First-principles data

DD-PBE0 on HSE06 geometries run on zincblende SiC, carbon-site nitrogen neighboring a carbon antisite on the silicon site, 3C host, spin-1/2 center in the 0 charge state, symmetry close to C_3v finished: net spin on all the C atoms = 0.55 electrons, net spin on all the N atoms = 0.01 electrons, net spin on all the Si atoms = 0.44 electrons